PtHf10Sb5 [C2, #5] by BLYP → average DOS within approximately ±0.4 eV of the Fermi level 0.677 states/eV per atom
uranium monobismuthide [Fm-3m, #225] by PBEsol+SOC → average DOS within approximately ±0.4 eV of the Fermi level 2.801 states/eV per atom, maximum spin magnetic moment on a single atom 2.080 Bohr magnetons, maximum absolute local orbital moment 3.435 Bohr magnetons [observed: ordered moment 3 μB (for U, neutron diffraction)]
Zn3Au2Nb(101) surface [P4/mmm, #123], 5.5 Å film by GGA-PBEsol → surface energy 1.43 J/m²
InAu5Ge [P4/mmm, #123], substitutional Sn impurity at the In site, 1 in 4 by r²SCAN → substitution energy 0.56 eV
LaMn6Sn4Ge2 [P6/mmm], (10-11) surface, 4.1 Å film by r²SCAN (remark: doubtful) → WF 4.23 eV
Al11RuY [P-1, #2], neutral vacant Al site (next to 8 Al and 2 Ru), 26-atom cell, from the pure elements by mBEEF (remark: doubtful: it includes the strain energy of another functional's geometry) → formation energy 0.41 eV
iridium trioxide(11-20) surface [R-3c, #167], 12.0 Å film by GGA-PBEsol → WF 6.59 eV
BaLaCuS3 [P21/m], (010) surface, 8.1 Å film by AM05 → electron affinity χ 2.31 eV